1. Ca₂Au₆Sb, (101̄0)-oriented film, slab thickness of about 11 Å, surface indexed in the ordered cell: DFT (PBEsol) near-Fermi-level density of states (DOS, window half-width ≈ 0.2 eV) 0.345 states/eV per atom
2. YRh2Zn2 (space group P4/mbm), (100) surface, 10.8 Å film: rev-vdW-DF2 near-Fermi-level density of states (DOS, window half-width ≈ 0.2 eV) 0.489 states/eV per atom
3. Heusler ZrNi₂In(110) surface, 4.4-Å-thick slab: r2SCAN meta-GGA near-Fermi-level density of states (DOS, window half-width ≈ 0.2 eV) 1.056 states/eV per atom
4. ordered La₂Br₂.₅Cl₀.₅(010) surface (space group #12), 8.0-Å-thick slab: TM near-Fermi-level density of states (DOS, window half-width ≈ 0.2 eV) 0.895 states/eV per atom
5. Ti₂NbMo₃(010) surface (space group #38), 4.4-Å-thick slab: DFT (PBEsol) (remark: doubtful) near-Fermi-level density of states (DOS, window half-width ≈ 0.2 eV) 1.323 states/eV per atom
6. Pd₅Se₄(010) surface (space group #14), 9.2-Å-thick slab: optB88-vdW near-Fermi-level density of states (DOS, window half-width ≈ 0.2 eV) 0.588 states/eV per atom
7. ZrPtGe(112̄0) surface (space group #186), 8.6-Å-thick slab: r2SCAN+SOC near-Fermi-level density of states (DOS, window half-width ≈ 0.2 eV) 0.446 states/eV per atom
8. Ta₂NbP₃, (101̄0)-oriented film, approximately 10 Å in thickness, {11-20}-oriented in the parent hexagonal frame, molybdenum in place of the outermost tantalum: r2SCAN meta-GGA near-Fermi-level density of states (DOS, window half-width ≈ 0.2 eV) 0.596 states/eV per atom
9. AuCu (space group #141): HSE06 hybrid DFT near-Fermi-level density of states (DOS, window half-width ≈ 0.2 eV) 0.234 states/eV per atom, avg. Fermi velocity vF 13.53 10⁵ m/s
10. Hf₅TaRu₆(001) surface (space group #71), 6.8-Å-thick slab: r2SCAN meta-GGA near-Fermi-level density of states (DOS, window half-width ≈ 0.2 eV) 0.614 states/eV per atom
11. IrB(100) surface (space group #63), 8.1-Å-thick slab: r2SCAN+SOC near-Fermi-level density of states (DOS, window half-width ≈ 0.2 eV) 0.284 states/eV per atom
12. Cs2BiF6 (space group P-3m1): DFT (PBEsol) (remark: doubtful: the average over energy may be far from the value at the Fermi level itself, and can even change the other way) near-Fermi-level density of states (DOS, window half-width ≈ 0.2 eV) 0.566 states/eV per atom